Relaxed structures from a DFT study of these cases:
- a Ga dangling bond (backed by two As and one O) with Ge in place of the Ga near the interface of Al2O3 on cation-terminated In0.5Ga0.5As(001)
- a Ga dangling bond (backed by two As and one O) near the interface of Al2O3 on cation-terminated In0.5Ga0.5As(001)

They can include metastable forms and reference structures, such as a clean host or a free molecule. Learned potentials proposed many of the starting structures, and made any amorphous part.

A periodic cell (Al58As48Ga27GeHIn28O98, charge -2), relaxed in r2SCAN:
261
Lattice="11.849 0 0 0 11.7451 0 0.4268 0.5867 31.418" pbc="T T T"
In 6.629 5.736 0.033
In 0.564 0.203 0.092
In 5.365 0.904 0.089
Ge 3.47 3.001 0.139
Ga 9.032 3.086 0.146
In 11.499 6.425 0.122
O 8.085 10.733 0.243
Ga 9.14 9.405 0.847
Ga 2.983 9.216 0.921
As 7.647 1.576 1.545
As 4.714 4.653 1.641
As 10.288 4.686 1.68
As 1.632 7.397 1.741
As 1.955 1.744 1.772
As 7.707 7.526 1.756
As 4.604 10.7 1.877
As 10.755 10.822 1.952
In 0.193 3.228 3.046
In 6.277 3.176 3.122
Ga 3.204 6.047 3.115
Ga 9.109 0.363 3.173
In 6.102 9.025 3.186
Ga 3.17 0.274 3.345
Ga 8.989 6.08 3.258
In 0.247 9.048 3.28
As 1.809 4.623 4.62
As 7.744 10.539 4.617
As 4.59 1.796 4.687
As 10.443 1.838 4.673
As 4.461 7.593 4.661
As 10.417 7.583 4.682
As 7.696 4.637 4.776
As 1.813 10.522 4.781
In 6.14 0.249 6.108
In 0.147 0.289 6.112
Ga 3.165 3.193 6.123
In 0.218 6.12 6.093
In 6.063 6.142 6.135
Ga 9.059 9.08 6.116
Ga 9.107 3.226 6.197
Ga 3.161 9.056 6.189
As 1.773 1.736 7.609
As 7.714 1.725 7.634
As 4.48 4.673 7.633
As 10.467 4.694 7.648
As 1.769 7.594 7.636
As 7.681 7.62 7.611
As 4.532 10.546 7.633
As 10.408 10.552 7.61
Ga 3.131 0.265 9.062
Ga 9.054 0.255 9.092
In 0.182 3.187 9.102
In 6.095 3.2 9.073
Ga 3.121 6.127 9.087
Ga 9.061 6.159 9.061
In 0.141 9.069 9.067
In 6.092 9.069 9.106
As 7.689 4.699 10.547
As 1.729 10.555 10.538
As 4.478 1.745 10.557
As 10.415 1.723 10.583
As 1.74 4.701 10.577
As 4.485 7.577 10.575
As 10.408 7.598 10.579
As 7.686 10.539 10.582
In 6.103 0.302 12.02
Ga 3.1 3.225 11.995
Ga 9.047 3.232 12.004
Ga 3.06 9.043 11.961
Ga 9.022 9.043 12.03
In 11.996 0.247 12.066
In 6.103 6.138 12.066
In 11.993 6.14 12.082
As 4.439 10.511 13.361
As 1.706 1.823 13.487
As 7.676 1.82 13.494
As 4.464 4.661 13.499
As 10.363 10.491 13.508
As 10.401 4.649 13.558
As 7.698 7.59 13.582
As 1.712 7.653 13.556
Ga 3.111 12.017 14.753
Ga 9.024 0.293 14.891
Ga 3.088 6.125 14.937
In 6.022 9.135 14.897
In 6.01 3.193 15.018
In 11.967 3.212 15.108
Ga 9.053 6.074 15.073
In 11.844 8.992 15.076
As 1.634 10.716 16.22
As 4.517 1.483 16.345
As 7.48 10.777 16.308
As 4.519 7.574 16.395
As 10.388 1.586 16.506
As 7.675 4.551 16.543
As 1.789 4.724 16.495
As 10.402 7.449 16.698
Ga 2.913 9.063 17.425
Ga 8.77 9.126 17.507
Ga 3.073 2.918 17.634
In 6.432 6.447 17.809
In 0.429 0.483 18.04
Ga 8.892 2.82 18.017
O 1.531 8.02 18.163
In 6.087 0.402 18.293
In 0.512 6.196 18.326
O 7.395 8.171 18.401
O 1.619 2.135 18.587
O 7.857 1.501 18.933
O 4.337 3.344 18.947
H 9.662 3.7 19.036
O 2.821 10.034 19.104
O 8.753 10.185 19.125
O 3.351 6.028 19.518
O 4.332 0.71 19.605
Al 1.358 9.005 19.599
O 5.734 10.26 19.675
O 0.722 4.63 19.777
Al 4.57 4.85 19.796
O 6.059 5.845 19.796
Al 7.234 9.308 19.771
O 11.506 9.347 19.844
O 11.662 11.778 19.971
Al 1.15 2.959 20.078
Al 10.197 10.655 20.144
Al 4.049 10.799 20.163
O 11.785 6.96 20.475
Al 4.381 2.255 20.585
Al 8.012 1.479 20.759
O 11.462 2.514 20.819
O 6.276 2.214 20.893
Al 3.091 6.819 21.008
O 2.262 8.329 20.959
O 9.574 0.492 21.124
O 2.605 2.934 21.086
O 7.197 8.215 21.2
Al 0.448 5.515 21.268
Al 11.008 8.341 21.347
O 4.752 4.031 21.38
Al 6.197 6.721 21.374
O 9.587 9.535 21.407
O 8.567 3.101 21.504
Al 11.418 0.865 21.669
O 3.2 10.62 21.811
Al 6.708 3.69 21.924
O 7.336 11.917 21.91
Al 10.293 3.292 21.952
O 2.118 5.665 21.996
O 4.547 6.933 21.986
O 4.306 1.197 22.176
O 10.95 4.913 22.254
O 1.256 0.927 22.392
Al 3.064 4.081 22.445
O 6.919 5.441 22.366
O 9.9 7.389 22.476
Al 8.498 8.548 22.508
O 0.338 9.044 22.531
Al 2.154 9.253 22.487
Al 5.984 1.074 22.628
Al 8.976 11.477 22.813
Al 2.874 12.106 22.835
O 10.862 11.418 23.029
O 11 2.279 23.227
O 6.521 2.681 23.359
Al 10.259 6.038 23.528
O 1.589 3.743 23.586
O 2.882 8.106 23.644
O 4.154 4.744 23.706
O 8.546 9.953 23.672
Al 1.042 2.053 23.804
Al 3.793 6.557 23.83
O 7.609 7.681 23.834
Al 11.793 10.202 23.842
O 8.82 1.143 23.946
Al 7.242 5.993 24.067
O 1.785 10.331 24.074
O 8.919 5.177 24.243
O 2.793 1.291 24.369
O 6.157 12.191 24.38
O 11.739 6.349 24.465
Al 7.321 1.763 24.619
Al 1.168 5.099 24.73
O 5.286 6.82 24.723
Al 10.278 1.655 24.912
Al 8.167 8.923 25.116
Al 2.393 8.978 25.12
O 12.068 1.437 25.229
O 2.611 5.946 25.233
O 10.993 9.538 25.25
Al 5.019 4.631 25.265
O 6.77 4.777 25.254
O 6.328 9.539 25.37
O 9.458 7.549 25.6
O 10.203 3.344 25.728
Al 8.505 4.154 25.739
Al 11.396 7.743 25.785
Al 3.683 1.454 25.907
Al 5.375 8.162 25.905
Al 6.063 11.212 25.872
O 4.625 3.008 25.981
O 7.821 2.521 26.057
O 1.231 8.326 26.229
O 3.708 8.731 26.238
O 9.719 0.497 26.297
O 1.045 4.238 26.271
O 4.543 11.783 26.543
O 8.543 9.729 26.685
Al 10.248 10.51 26.705
Al 0.726 1.008 26.833
O 4.505 5.36 26.899
Al 11.397 3.597 27.009
Al 2.586 5.101 27.024
O 12.12 11.13 27.038
O 2.367 1.488 27.125
O 11.161 6.579 27.138
Al 9.404 6.672 27.148
O 6.507 7.504 27.117
O 6.919 12.061 27.205
O 8.667 5.085 27.267
Al 8.42 1.292 27.434
Al 2.551 8.062 27.634
O 11.507 2.002 27.836
Al 4.84 3.663 27.762
O 1.865 6.423 27.965
Al 7.577 8.928 28.065
O 3.085 3.805 28.191
Al 5.549 6.359 28.167
O 10.732 9.542 28.222
O 5.94 9.775 28.395
Al 5.396 12.05 28.381
O 4.875 2.079 28.494
O 8.582 2.7 28.536
O 11.494 4.415 28.534
O 6.203 4.654 28.527
O 4.115 7.549 28.455
O 8.789 7.553 28.486
Al 12.198 10.389 28.617
Al 12.105 6.089 28.673
O 1.932 9.502 28.726
Al 3.019 1.987 28.76
Al 7.96 4.278 28.752
O 9.224 12.118 28.904
O 3.633 11.925 29.178
Al 10.652 1.333 29.284
Al 5.152 8.599 29.433
Al 9.927 8.559 29.496
O 11.292 7.3 29.6
O 8.336 9.61 29.557
O 11.857 11.768 29.728
O 6.163 7.168 29.777
Al 2.975 10.475 29.813
O 1.663 2.305 29.931
O 6.463 12.057 29.879
Al 0.487 3.668 29.95
Al 8.067 11.282 29.999
O 0.893 5.293 30.437
O 8.333 4.793 30.46
O 10.866 2.672 30.566
O 4.159 9.403 30.595
O 10.512 8.888 31.172
O 2.157 10.803 31.328

A periodic cell (Al58As48Ga27GeHIn28O98, charge -1, net moment 1 μB), relaxed in r2SCAN:
261
Lattice="11.849 0 0 0 11.7451 0 0.4268 0.5867 31.418" pbc="T T T"
In 0.533 0.205 0.037
In 6.623 5.691 0.004
Ga 9.097 3.139 0.128
In 11.52 6.422 0.124
O 7.82 10.68 0.206
In 5.911 0.342 0.404
Ge 3.785 2.569 0.391
Ga 8.989 9.381 0.821
Ga 2.934 9.177 0.875
As 4.614 4.642 1.561
As 7.74 1.75 1.682
As 10.29 4.71 1.694
As 1.887 1.7 1.792
As 1.589 7.403 1.759
As 7.63 7.486 1.767
As 10.649 10.814 1.87
As 4.494 10.587 2.021
In 0.163 3.238 3.077
Ga 3.137 6.032 3.133
Ga 9.125 0.355 3.23
In 6.151 3.242 3.164
In 0.159 9.076 3.246
Ga 8.962 6.084 3.271
In 6.073 8.947 3.28
Ga 3.085 0.285 3.41
As 1.775 4.614 4.646
As 7.717 10.53 4.628
As 4.55 1.781 4.713
As 10.435 1.836 4.705
As 4.403 7.54 4.702
As 10.384 7.585 4.682
As 7.657 4.646 4.782
As 1.738 10.498 4.792
In 6.115 0.233 6.133
In 0.177 6.124 6.111
Ga 9.032 9.074 6.136
In 0.121 0.282 6.163
Ga 3.135 3.186 6.158
Ga 9.061 3.216 6.208
In 6.037 6.128 6.186
Ga 3.103 9.04 6.206
As 1.749 1.734 7.633
As 7.683 1.716 7.645
As 10.429 4.686 7.648
As 7.655 7.622 7.628
As 4.491 10.532 7.63
As 10.377 10.54 7.63
As 4.452 4.657 7.66
As 1.73 7.582 7.656
Ga 9.027 0.249 9.111
Ga 3.11 0.257 9.082
In 0.149 3.19 9.118
In 6.071 3.188 9.103
Ga 3.093 6.12 9.108
Ga 9.036 6.154 9.077
In 6.059 9.069 9.122
In 11.962 9.063 9.095
As 1.709 10.549 10.548
As 4.458 1.731 10.572
As 10.393 1.715 10.589
As 1.714 4.695 10.587
As 7.669 4.694 10.555
As 4.464 7.569 10.582
As 10.384 7.586 10.591
As 7.66 10.534 10.59
In 6.088 0.297 12.041
Ga 3.08 3.22 12.005
Ga 9.031 3.228 12.016
Ga 3.044 9.038 11.973
Ga 9.001 9.038 12.04
In 11.979 0.244 12.079
In 6.087 6.135 12.079
In 11.976 6.137 12.1
As 4.426 10.503 13.369
As 1.691 1.819 13.492
As 7.664 1.817 13.501
As 4.45 4.654 13.501
As 10.348 10.484 13.51
As 10.389 4.641 13.563
As 7.684 7.586 13.588
As 1.699 7.65 13.562
Ga 3.101 12.015 14.756
Ga 9.018 0.291 14.897
Ga 3.081 6.122 14.941
In 6.013 9.135 14.907
In 5.999 3.192 15.024
In 11.959 3.211 15.118
Ga 9.043 6.069 15.077
In 11.834 8.992 15.082
As 1.627 10.713 16.22
As 4.513 1.476 16.344
As 7.477 10.775 16.311
As 4.515 7.569 16.395
As 10.386 1.581 16.509
As 7.668 4.548 16.542
As 1.787 4.721 16.496
As 10.397 7.444 16.697
Ga 2.913 9.064 17.42
Ga 8.772 9.126 17.507
Ga 3.077 2.916 17.633
In 6.434 6.449 17.806
In 0.434 0.482 18.043
Ga 8.892 2.819 18.018
O 1.533 8.019 18.157
In 6.091 0.402 18.295
In 0.512 6.197 18.322
O 7.394 8.173 18.397
O 1.623 2.135 18.585
O 7.86 1.502 18.935
O 4.346 3.342 18.942
H 9.663 3.706 19.03
O 2.825 10.035 19.097
O 8.758 10.184 19.125
O 3.368 6.031 19.51
O 4.338 0.712 19.604
Al 1.362 9.003 19.594
O 5.74 10.263 19.672
O 0.736 4.635 19.773
Al 4.582 4.85 19.789
O 6.072 5.845 19.793
Al 7.237 9.31 19.767
O 11.51 9.35 19.837
O 11.669 11.78 19.973
Al 1.159 2.963 20.075
Al 10.203 10.659 20.141
Al 4.053 10.8 20.156
O 11.799 6.967 20.471
Al 4.388 2.255 20.585
Al 8.02 1.482 20.761
O 11.47 2.518 20.811
O 6.284 2.213 20.898
Al 3.107 6.824 20.998
O 2.273 8.331 20.951
O 9.582 0.498 21.126
O 2.614 2.938 21.083
O 7.209 8.219 21.198
Al 0.466 5.522 21.262
Al 11.019 8.348 21.342
O 4.763 4.034 21.375
Al 6.21 6.725 21.366
O 9.601 9.546 21.411
O 8.575 3.107 21.502
Al 11.427 0.871 21.665
O 3.21 10.624 21.804
Al 10.303 3.301 21.942
Al 6.718 3.695 21.919
O 7.346 11.923 21.919
O 2.135 5.673 21.992
O 4.561 6.941 21.981
O 4.314 1.201 22.179
O 10.969 4.92 22.248
O 1.266 0.931 22.389
Al 3.08 4.087 22.436
O 6.932 5.446 22.36
O 9.913 7.397 22.473
Al 8.51 8.556 22.503
O 0.35 9.056 22.525
Al 2.167 9.257 22.477
Al 5.992 1.082 22.629
Al 8.984 11.487 22.815
Al 2.883 12.104 22.835
O 10.87 11.434 23.04
O 11.014 2.288 23.219
O 6.53 2.691 23.362
Al 10.283 6.045 23.518
O 1.608 3.751 23.584
O 2.896 8.113 23.638
O 4.168 4.755 23.696
O 8.558 9.961 23.672
Al 1.059 2.063 23.795
Al 3.811 6.567 23.812
O 7.62 7.689 23.833
Al 11.809 10.213 23.834
O 8.828 1.158 23.951
Al 7.268 5.997 24.054
O 1.803 10.344 24.066
O 8.941 5.183 24.23
O 6.165 0.458 24.392
O 2.805 1.295 24.369
O 11.761 6.356 24.46
Al 7.328 1.776 24.622
Al 1.193 5.107 24.723
O 5.295 6.819 24.725
Al 10.303 1.661 24.891
Al 8.184 8.928 25.108
Al 2.414 8.992 25.109
O 12.087 1.453 25.223
O 6.792 4.784 25.245
O 2.637 5.951 25.237
O 11.014 9.543 25.245
Al 5.036 4.659 25.251
O 6.345 9.547 25.379
O 9.482 7.548 25.588
O 10.217 3.348 25.715
Al 8.526 4.157 25.715
Al 11.421 7.751 25.771
Al 3.693 1.477 25.901
Al 5.392 8.165 25.9
Al 6.073 11.22 25.88
O 4.632 3.033 25.975
O 7.826 2.53 26.074
O 1.254 8.336 26.22
O 3.729 8.751 26.232
O 9.738 0.499 26.287
O 1.062 4.257 26.271
O 4.561 11.814 26.559
O 8.566 9.72 26.683
Al 10.271 10.51 26.693
Al 0.745 1.031 26.827
O 4.533 5.374 26.902
Al 11.408 3.624 26.999
Al 2.604 5.121 27.02
O 12.136 11.151 27.027
O 2.383 1.522 27.129
O 11.187 6.595 27.137
Al 9.432 6.662 27.125
O 6.54 7.49 27.1
O 6.932 12.071 27.218
O 8.708 5.068 27.25
Al 8.448 1.288 27.399
Al 2.57 8.081 27.62
Al 4.859 3.687 27.747
O 11.53 2.034 27.825
O 1.889 6.442 27.966
Al 7.599 8.882 28.039
O 3.107 3.841 28.21
Al 5.58 6.353 28.151
O 10.754 9.554 28.22
O 4.138 7.556 28.439
O 5.991 9.74 28.4
Al 5.381 12.12 28.367
O 4.886 2.118 28.494
O 8.748 2.686 28.534
O 11.518 4.439 28.535
O 6.259 4.64 28.503
O 8.823 7.519 28.479
Al 12.207 10.423 28.607
Al 8.018 4.25 28.724
Al 12.13 6.115 28.663
O 1.946 9.53 28.71
Al 3.037 2.025 28.764
O 9.224 12.091 28.883
Al 10.589 1.415 29.234
O 3.642 11.956 29.171
Al 5.169 8.591 29.426
Al 9.952 8.549 29.479
O 8.363 9.564 29.533
O 11.354 7.346 29.607
O 11.823 11.819 29.7
O 6.17 7.148 29.772
Al 2.996 10.498 29.784
O 6.468 12.05 29.842
Al 0.518 3.69 29.943
Al 8.045 11.223 29.877
O 1.697 2.337 29.954
O 8.355 4.771 30.445
O 0.914 5.307 30.453
O 10.883 2.702 30.571
O 4.174 9.42 30.583
O 10.428 8.886 31.185
O 2.148 10.809 31.295

A periodic cell (Al58As48Ga27GeHIn28O98, charge +2), relaxed in HSE06:
261
Lattice="11.849 0 0 0 11.7451 0 0.4268 0.5867 31.418" pbc="T T T"
O 7.524 10.308 0.034
Ga 9.064 3.079 0.139
Ge 2.169 3.034 0.277
In 11.405 6.486 0.302
In 0.071 11.425 0.281
In 6.07 11.746 0.428
Ga 8.681 9.01 0.623
Ga 2.888 9.137 0.813
As 4.211 4.438 1.257
As 7.603 1.709 1.64
As 10.181 4.649 1.696
As 7.34 7.257 1.747
As 1.518 7.414 1.771
As 1.345 1.408 1.869
As 10.203 10.439 1.948
As 4.368 10.591 2.004
In 5.813 3.102 3.023
Ga 2.939 5.915 3.107
In 11.717 3.146 3.22
Ga 8.88 0.259 3.259
Ga 8.768 5.961 3.263
In 5.888 8.871 3.276
In 11.83 8.937 3.332
Ga 2.931 0.219 3.419
As 1.59 4.521 4.628
As 4.241 7.416 4.645
As 7.518 10.424 4.637
As 4.357 1.708 4.706
As 10.198 1.687 4.748
As 7.382 4.504 4.657
As 10.19 7.438 4.691
As 1.557 10.434 4.765
In 5.933 0.144 6.145
In 11.848 6.019 6.146
Ga 8.876 8.981 6.149
In 11.817 0.202 6.207
Ga 2.965 3.133 6.18
Ga 8.799 3.117 6.186
In 5.892 6.041 6.163
Ga 2.934 8.94 6.176
As 7.487 1.627 7.646
As 1.596 1.67 7.627
As 4.315 4.592 7.642
As 10.23 4.568 7.604
As 1.568 7.502 7.629
As 7.496 7.533 7.604
As 4.324 10.432 7.599
As 10.23 10.446 7.622
Ga 2.974 0.185 9.08
Ga 8.891 0.18 9.11
In 5.925 3.136 9.12
In 11.84 3.131 9.114
Ga 2.963 6.064 9.103
Ga 8.899 6.078 9.068
In 5.923 9.004 9.111
In 11.837 8.999 9.105
As 7.545 4.631 10.545
As 1.588 10.486 10.538
As 10.272 1.643 10.573
As 4.335 1.658 10.554
As 1.58 4.636 10.556
As 4.349 7.507 10.566
As 10.269 7.511 10.564
As 7.53 10.466 10.568
In 5.994 0.256 12.034
Ga 2.97 3.17 11.986
Ga 8.934 3.179 12.009
Ga 2.954 8.995 11.972
Ga 8.904 8.985 12.023
In 5.993 6.097 12.076
In 11.884 6.1 12.092
In 11.885 11.949 12.076
As 4.349 10.465 13.359
As 1.604 1.773 13.479
As 7.578 1.768 13.487
As 4.367 4.602 13.468
As 10.313 4.596 13.538
As 1.616 7.608 13.545
As 10.266 10.438 13.485
As 7.601 7.546 13.571
Ga 3.043 11.992 14.756
Ga 3.031 6.093 14.919
In 5.964 9.124 14.893
Ga 8.966 12.009 14.886
In 5.935 3.171 15.003
In 11.905 3.197 15.097
Ga 8.985 6.034 15.059
In 11.781 8.982 15.061
As 1.575 10.689 16.215
As 4.489 1.447 16.336
As 7.445 10.74 16.309
As 4.485 7.543 16.362
As 10.353 1.569 16.484
As 7.605 4.529 16.52
As 1.754 4.685 16.474
As 10.367 7.416 16.665
Ga 2.902 9.05 17.397
Ga 8.766 9.103 17.503
Ga 3.09 2.914 17.637
In 6.418 6.462 17.784
In 0.433 0.521 18.007
Ga 8.868 2.822 17.991
O 1.54 7.994 18.154
In 6.111 0.399 18.277
In 0.493 6.196 18.265
O 7.382 8.169 18.399
O 1.639 2.142 18.596
O 7.86 1.501 18.938
O 4.367 3.351 18.945
H 9.648 3.719 18.996
O 2.852 10.024 19.069
O 8.789 10.158 19.126
O 3.453 6.056 19.501
O 4.387 0.728 19.608
Al 1.388 8.981 19.584
O 5.768 10.278 19.674
O 0.776 4.668 19.753
Al 4.639 4.857 19.78
O 6.135 5.843 19.785
Al 7.253 9.316 19.756
O 11.552 9.379 19.841
O 11.686 11.802 19.935
Al 1.206 3.001 20.073
Al 10.234 10.668 20.121
Al 4.076 10.811 20.123
O 11.867 7.019 20.478
Al 4.425 2.276 20.576
Al 8.073 1.509 20.755
O 11.531 2.54 20.838
O 6.334 2.239 20.919
O 2.341 8.355 20.94
Al 3.182 6.854 20.973
O 9.632 0.527 21.123
O 2.659 2.985 21.089
Al 0.546 5.568 21.231
O 7.269 8.246 21.208
Al 6.28 6.743 21.337
Al 11.078 8.391 21.342
O 4.826 4.062 21.373
O 9.665 9.593 21.433
O 8.639 3.137 21.498
Al 11.491 0.872 21.6
O 3.246 10.678 21.777
Al 10.368 3.333 21.947
Al 6.788 3.734 21.896
O 2.209 5.713 21.982
O 4.637 6.986 21.969
O 7.418 11.991 21.965
O 4.361 1.253 22.189
O 11.054 4.956 22.222
O 7.031 5.486 22.346
O 1.304 0.98 22.397
Al 3.156 4.137 22.424
Al 2.233 9.303 22.438
O 9.969 7.44 22.48
Al 8.569 8.604 22.504
O 0.419 9.108 22.521
Al 6.047 1.166 22.604
Al 9.056 11.543 22.815
Al 2.927 12.152 22.823
O 10.94 11.512 23.038
O 11.074 2.406 23.29
O 6.61 2.765 23.362
Al 10.405 6.08 23.473
O 1.7 3.807 23.617
O 2.971 8.169 23.612
O 4.245 4.839 23.673
Al 3.904 6.641 23.747
O 8.635 10.011 23.685
Al 1.093 2.134 23.78
Al 11.9 10.293 23.794
O 7.686 7.74 23.869
O 8.918 1.193 24.004
Al 7.449 6.02 24.006
O 1.887 10.411 24.037
O 9.088 5.212 24.24
O 6.21 0.553 24.395
O 2.857 1.351 24.367
O 11.87 6.427 24.425
Al 7.408 1.838 24.596
Al 1.293 5.171 24.718
O 5.333 6.869 24.756
Al 10.397 1.738 24.914
Al 8.279 8.998 25.114
Al 2.509 9.065 25.059
Al 5.138 4.829 25.211
O 6.913 4.875 25.239
O 11.141 9.629 25.237
O 12.175 1.569 25.273
O 2.739 6.003 25.25
O 6.448 9.645 25.445
O 9.596 7.619 25.549
Al 8.629 4.18 25.704
Al 11.53 7.844 25.678
O 10.319 3.393 25.823
Al 3.758 1.614 25.857
Al 5.499 8.232 25.88
Al 6.11 11.323 25.854
O 4.695 3.181 25.961
O 7.896 2.568 26.082
O 1.372 8.401 26.196
O 3.844 8.89 26.176
O 9.865 0.565 26.343
O 1.127 4.411 26.328
O 4.637 11.975 26.585
O 8.734 9.735 26.718
Al 10.414 10.551 26.699
Al 0.832 1.163 26.866
O 4.661 5.515 26.913
Al 2.738 5.241 26.981
O 11.289 6.639 27.026
Al 9.531 6.67 27.021
O 2.475 1.659 27.145
Al 11.515 3.749 27.085
O 6.703 7.6 27.105
O 12.199 11.288 27.065
O 8.853 5.074 27.245
O 6.983 12.109 27.222
Al 8.516 1.286 27.367
Al 2.735 8.24 27.571
Al 4.971 3.832 27.689
O 11.731 2.196 28.012
O 2.084 6.58 27.985
Al 5.724 6.452 28.118
Al 7.877 8.808 28.067
O 3.226 3.979 28.194
O 11.007 9.475 28.191
Al 5.449 0.605 28.334
O 6.406 4.715 28.442
Al 0.421 6.297 28.407
O 4.337 7.778 28.361
O 5.007 2.307 28.517
O 8.974 2.689 28.509
O 9.046 7.436 28.469
O 2.101 9.674 28.649
Al 0.489 10.503 28.592
Al 3.202 2.159 28.72
Al 8.132 4.239 28.683
O 11.804 4.61 28.678
O 6.468 9.79 28.748
O 9.154 12.056 28.876
Al 10.469 1.468 29.187
O 3.745 12.103 29.164
Al 10.208 8.458 29.441
Al 5.348 8.664 29.491
O 8.745 9.501 29.529
Al 7.852 11.01 29.633
O 11.652 7.248 29.683
O 11.813 11.867 29.696
O 6.229 7.134 29.778
Al 3.104 10.635 29.761
O 6.483 12.193 29.801
Al 0.52 3.533 29.954
O 2.114 2.577 30.138
O 8.342 4.681 30.433
O 10.873 2.669 30.566
O 4.26 9.52 30.559
O 1.228 4.638 31.2
O 10.459 8.649 31.235
O 2.128 10.789 31.226
In 6.899 6.045 31.369
